- AlN, point defect Co_Al, charge +1, spin 5/2, about C3v symmetry, nucleus: N with 4 Al at 1.88 to 1.91 Å, 3.08 Å from the atom with the most spin: PBEsol on HSE06 geometries isotropic hyperfine parameter A_iso of ¹⁴N -0.17 MHz, ¹⁴N anisotropic hyperfine constant b (A∥ = a + 2b) 0.14 MHz, C_Q(¹⁴N) -0.04 MHz, ∫(ρ↑ − ρ↓) dV over the atom's Voronoi cell 0.009 electrons